Simulation summary

Crystal, Method, Remark, Result
AgTcO4 (001) [I4_1/a]/HfZrO4 (001) [P-1] [baddeleyite (001)], r²SCAN+rVV10, -, work of separation per unit area 1.60 J m-2; shortest interatomic distance across the interface 2.18 Å; interface dipole barrier -0.230 eV
HfO2 (210) [Pca2_1]/SiO2 (10-10) [P3_221], r²SCAN+rVV10, -, shortest interatomic distance across the interface 1.64 Å
CaS (100) [Fm-3m]/MgSe (100) [Fm-3m] interface, r²SCAN+rVV10 with HSE06 band edges, -, VBO (film relative to the substrate) -0.886 eV; CBO (film relative to the substrate) -0.0279 eV
"Fm-3m Pt(111) on I4/mcm CuAl2(211), fit 3", r²SCAN+rVV10, -, work of separation per unit area 4.59 J m-2; shortest interatomic distance across the interface 2.40 Å; work function difference (film minus the substrate) 1.62 eV
RbLuO2 (10-14) [R-3m]/RbYS2 (10-14) [R-3m], r²SCAN+rVV10, -, work of separation per unit area 0.606 J m-2; shortest interatomic distance across the interface 2.18 Å; interface dipole barrier -1.25 eV
NbGe2 (10-10) [P6_222] deposited on ZnSe (110) [F-43m], r²SCAN+rVV10 with HSE06 band edges, this method failed a lab check: a barrier's change between two metals on one substrate, barrier height Φ_Bn 1.01 eV; barrier height Φ_Bp 1.33 eV
P63mc CdBr2(0001) [4H polytype] on Pbam Pb3O4(110), r²SCAN+rVV10, -, work of separation per unit area 0.218 J m-2; shortest interatomic distance across the interface 3.18 Å; interface dipole barrier 0.0201 eV
P-3m1 MgO2H2(0001) on P63mc CdSe(10-10), r²SCAN+rVV10 with HSE06 band edges, -, VBO (film relative to the substrate) 0.152 eV; CBO (film relative to the substrate) 5.24 eV